Computed values

## hydroxylated (101) face of α-cristobalite SiO2 with 4.9 OH nm⁻² present as single silanols, band of the bend of CH bonded to two C and Hf (mixed with the C-C stretch of CH bonded to two C and Hf; the highest in wavenumber of 6 such; 4 modes per cell) at the reacting site before the step O-Hf(C5H5)2Cl* + H2O → O-Hf(C5H5)2(OH)* + HCl (earlier: HfCp2Cl2 binds at O-H and loses Cl as HCl), lateral cell size 1.6 nm²
r2SCAN+rVV10 results
band composition (share of the assigned motion): 54 %